{"formula": "Ti2Ir3Al", "sg": "P4/mmm", "xc": "PET-OMat-S (machine-learned potential)", "elastic constant C44 [GPa]": 78.61, "isotropic Poisson ratio (VRH)": 0.326, "polycrystalline longitudinal sound velocity [km s⁻¹]": 5.039, "polycrystalline shear wave velocity [km s⁻¹]": 2.563, "Debye temperature derived from elastic moduli [K]": 349.6}
{"formula": "tetragonal LuSbSe", "sg": "I4/mmm", "xc": "DFT (r2SCAN)", "elastic constant C44 [GPa]": 29.27, "isotropic Poisson ratio (VRH)": 0.284, "polycrystalline longitudinal sound velocity [km s⁻¹]": 3.881, "polycrystalline shear wave velocity [km s⁻¹]": 2.133, "Debye temperature derived from elastic moduli [K]": 244.0}
{"formula": "cubic CsRbAuBr", "sg": "F-43m", "xc": "DFT (PBEsol)", "elastic constant C44 [GPa]": 7.91, "isotropic Poisson ratio (VRH)": 0.259, "polycrystalline longitudinal sound velocity [km s⁻¹]": 2.176, "polycrystalline shear wave velocity [km s⁻¹]": 1.242, "Debye temperature derived from elastic moduli [K]": 124.6}
{"formula": "tetragonal ordered BaSr0.5Ca0.5Sb", "sg": "P-4m2", "xc": "optB88-vdW", "elastic constant C44 [GPa]": 6.71, "isotropic Poisson ratio (VRH)": 0.314, "polycrystalline longitudinal sound velocity [km s⁻¹]": 3.059, "polycrystalline shear wave velocity [km s⁻¹]": 1.593, "Debye temperature derived from elastic moduli [K]": 155.7}